- CdBe3Se4 (space group R3m): r2SCAN rigidity modulus 37 GPa, Young's modulus (Y) 94 GPa
- TaNbB2 (space group Amm2): r2SCAN rigidity modulus 220 GPa, Young's modulus (Y) 525 GPa
- sodium perruthenate (space group I41/a, #88): r2SCAN rigidity modulus 18 GPa, Young's modulus (Y) 45 GPa
- ZnMn2O4 (space group I41/amd): r2SCAN rigidity modulus 62 GPa, Young's modulus (Y) 164 GPa
- sodium hexafluoroarsenate (space group R-3, #148): r2SCAN+rVV10 rigidity modulus 13 GPa, Young's modulus (Y) 31 GPa
- Sc4TiN5 (space group I4/mmm): r2SCAN+rVV10 rigidity modulus 181 GPa, Young's modulus (Y) 430 GPa
- SrCa2Zn2 (space group Cmmm, #65): r2SCAN rigidity modulus 14 GPa, Young's modulus (Y) 35 GPa
- Mg3Rh4B2 (space group P2/m, #10): r2SCAN rigidity modulus 66 GPa, Young's modulus (Y) 172 GPa
- NiAs-type manganese bismuth: r2SCAN rigidity modulus 26 GPa, Young's modulus (Y) 67 GPa
- CaNi(CO3)2 (space group R-3, #148): r2SCAN+U rigidity modulus 47 GPa, Young's modulus (Y) 124 GPa
- TlLa4Se3 (space group I4/mmm, #139): r2SCAN rigidity modulus 34 GPa, Young's modulus (Y) 86 GPa
- Bi7Ta3O18 (space group C2/m): r2SCAN rigidity modulus 53 GPa, Young's modulus (Y) 132 GPa